Computed values

Au<sub>2</sub>Ga<sub>2</sub>MgSr in P-3m1 by HSE06 hybrid DFT -> theoretical band gap 0.00 eV
HgMgTe<sub>2</sub> in Pmn2<sub>1</sub> by HSE06 hybrid DFT -> theoretical band gap 1.30 eV